Computed values

ωB97X-D3(BJ) run on the product complex of the gas-phase ligand exchange IrF6 + In(CH3)3 → Ir(CH3)F5 + In(CH3)2F, quartet finished: In–F separation for the bond created by the reaction = 1.94 Å, In-F Mayer bond order (bond formed by the reaction) = 0.85
r²SCAN ΔSCF on r²SCAN+rVV10 geometries run on pristine Al(111), C atom (in C8H13Pt; bonded to 3 H and Pt; one of 2 alike) of the adsorbed product of the step Pt(MeCp)Me3 → Pt(MeCp)Me2* + Me*, coverage 0.91 per nm² (remark: its lab check passed, but had no case like this; the product may have lower forms) finished: EB(C 1s) (EF = 0, calibrated to one experimental line) = 283.83 eV
r²SCAN on HSE06 geometries run on 2H-aluminium nitride, C_{N}–O_{N} complex, charge -1, spin 1/2, about Cs symmetry, nucleus: C with 4 Al at 1.89 to 1.90 Å, part of the defect, 3.57 Å from the atom with the most spin (remark: this charge is never the stable one) finished: Voronoi atomic spin population ρ = 0.003 electrons
r²SCAN+rVV10 run on Pt(111)/wz-Al0.67Sc0.33N(0001)/Pt(111) heterostructure under short-circuit conditions, 8 cation planes thick, ordered alloy with zigzag chains of the rarer cation, fcc Pt strained to fit the film, abrupt single-domain model, polarized from bottom to top, with one N moved from the film's outermost layer into the electrode at the top interface, one per 55 Å², neutral cell, planes counted from the interface that the polarization points away from (remark: not checked against measurements) finished: DOS at the Fermi level in cation layer 1 = 0.019 per eV per cation, DOS at the Fermi level in cation layer 2 = 0.0037 per eV per cation, DOS at the Fermi level in cation layer 3 = 0.00040 per eV per cation, DOS at the Fermi level in cation layer 4 = 0.00010 per eV per cation, DOS at the Fermi level in cation layer 5 = 0.00021 per eV per cation, DOS at the Fermi level in cation layer 6 = 0.00079 per eV per cation
ωB97M-V//r²SCAN+rVV10 run on HBr on Si(111) terminated by one F atom per surface Si atom, coverage 0.87 per nm², intact (remark: not checked against measurements; an idealized termination) finished: adsorption energy E_ads (negative = exothermic) = -0.12 eV
LAK on r²SCAN geometries run on amorphous indium zinc oxide with an atomic In:Zn ratio of 2:1, O atom (bonded to 3 In and 1 Zn; 3.42 Å from the defect) at an O vacancy (charge 0; the missing O was bonded to 4 In; nearest metals In at 1.4 Å, In at 2.0 Å, In at 2.4 Å, In at 2.8 Å and Zn at 3.7 Å) (remark: such values missed their lab check; a learned potential made the glass) finished: ¹⁷O quadrupolar coupling constant C_Q = -2.16 MHz
ωB97M-V/SMD//B3LYP-D4 run on the aqueous cleavage of the Si-N bond of SiF3-NHSiH3 (a cluster model of silicon nitride) by H3PO4, 2 further explicit waters, etchant at 1 mol/L, associative path (remark: this method missed its lab check) finished: ΔG of the reactant complex vs. separated reactants (25 °C) = 28.4 kJ/mol, ΔG(INT1, adduct) at 25 °C relative to separated reactants = 6.2 kJ/mol, relative Gibbs energy of TS2 (hydrogen transfer, 25 °C, separated reactants as zero) = 24.6 kJ/mol, relative Gibbs energy of the adduct INT2 (25 °C, separated reactants as zero) = -10.5 kJ/mol, ΔG(separated reactants → product complex) at 25 °C = -45.0 kJ/mol
rev-vdW-DF2//r²SCAN+rVV10 run on hydroxylated wurtzite ZnO (10-10) with terminal OH, bridging OH and H2O densities of 3.0, 3.0 and 3.0 nm⁻² respectively, reaction O-H* + SiH2Cl2 → O-SiH2Cl* + HCl (first ligand exchange), 1.34 nm² cell (remark: r2SCAN+rVV10 missed its lab check on barriers; a higher saddle may lie on the way) finished: activation energy from the adsorbed state = 0.68 eV, ETS relative to separated reactants = -0.13 eV, backward barrier from an intermediate = 0.94 eV, maximum uphill energy along the full pathway through desorption, from any state to any later one = 0.75 eV
r²SCAN+rVV10 on rescaled r²SCAN geometries run on pentatitanium trisilicide (space group P63/mcm, no. 193), He at a vacancy trap on the Si sublattice (remark: not checked against measurements) finished: log₁₀ cv for 50% He trapping at 100 °C (cv in vacancies per host atom) = -14.0, log₁₀ cv for 50% He trapping at 400 °C (cv in vacancies per host atom) = -8.2, log₁₀ cv for 50% He trapping at 800 °C (cv in vacancies per host atom) = -5.5
DFT-r2SCAN run on amorphous indium gallium oxide with an atomic In:Ga ratio of 1:1, O atom (bonded to 2 In and 1 Ga; 2.86 Å from the defect) at an O vacancy (charge +2; the missing O was bonded to 2 In and 1 Ga; nearest metals In at 2.1 Å, In at 2.7 Å, Ga at 3.0 Å, Ga at 3.0 Å and Ga at 3.2 Å) (remark: not checked against measurements; a learned potential made the glass; includes a lasting rearrangement of the glass; without the cell's charged background, about 0.2 eV higher per unit of positive charge; with the core hole its sign may differ) finished: initial-state contribution to the O 1s binding energy shift from the average over O atoms in the defect-free film = 0.01 eV, O 1s binding energy shift in the initial-state approximation, relative to the same atom without the defect = -0.25 eV
DD-PBE0 + transition-state theory with r²SCAN prefactors run on one F atom replacing one O atom in amorphous In-Ga-Zn oxide (In:Ga:Zn atomic ratio 1:1:2), mean over sites (remark: a learned potential made the glass; not checked against measurements; a lower hop is often missed; one hop doesn't show how mobile it is) finished: log10 Γ for the lowest-barrier hop of F to another site, Γ in s⁻¹, q = +1, 100 °C = -9.2, log10 Γ for the lowest-barrier hop of F to another site, Γ in s⁻¹, q = +1, 250 °C = -2.8, log10 Γ for the lowest-barrier hop of F to another site, Γ in s⁻¹, q = +1, 400 °C = 0.8
rev-vdW-DF2 run on single Ru_ad on bare, dimerized Ge(100) (buckled, p(2×2)), including any reaction with the surface (remark: the same calculation in r2SCAN+rVV10 missed its lab check; an atom lies within the surface; it reacts with the surface, and a lower structure may well be missing) finished: adsorption energy relative to the isolated gas-phase atom (positive = exothermic) = 6.84 eV
DFT-HSE06 run on Al on Ga's site with added H near the interface of amorphous SiO2 on β-Ga2O3(-201), 2.5 Å into the β-Ga2O3 from interface 1 (remark: one site in one model; its depth differs with its charge; this method missed its lab check) finished: isotropic O-17 hyperfine coupling constant of the atom with the largest spin density, charge state +2 = -45.8 MHz
r²SCAN+rVV10 run on OH-functionalized amorphous SiO2 at 4.1 OH/nm², etch step (*O)Si(OH)3 + H2O(g) + NH3(g) → *OH + NH3(g) + Si(OH)4(g) (H2O breaking the last Si-O back bond, with NH3 as the proton's relay; once the site has reacted with 2 H2O), at the Si that starts bonded to O at 1.60, O at 1.61, O at 1.63 and O at 1.64 Å, whose 1.63 Å bond breaks, 1.45 nm² cell (remark: one patch of a glass that a learned potential made; one site of one small amorphous model; the reference surface relaxed to a lower form; the surface is metastable, as it has a lower form) finished: position of the slab's highest filled level prior to reaction, with the vacuum level set to zero = -8.30 eV, lowest unoccupied level of the slab relative to the vacuum level before reaction = -1.96 eV, vacuum-referenced energy of the slab's highest occupied state after reaction and desorption of any volatile product = -8.41 eV, E_LUMO − E_vac of the slab (after the step, any gaseous product desorbed) = -2.19 eV
rev-vdW-DF2 run on the reaction acac* → CH3C(O)CHC(CH2)O* + H* on Al/Cu-terminated η2-CuAl(001) (axes b < c < a), acac: acetylacetonate (remark: not checked against measurements) finished: ΔE_rxn (species adsorbed separately) = -0.42 eV
DFT-r2SCAN run on missing O atom with added H near the Al2O3-on-As-terminated-In0.5Ga0.5As(001) interface, 2.8 Å into the amorphous Al2O3 from interface 1, the upper As-terminated (001) face of In0.5Ga0.5As against Al2O3 (remark: one site in one model; not checked against measurements) finished: passivation reaction energy relative to H2 molecules, with the Fermi level at In0.5Ga0.5As midgap (negative if exothermic) = -0.34 eV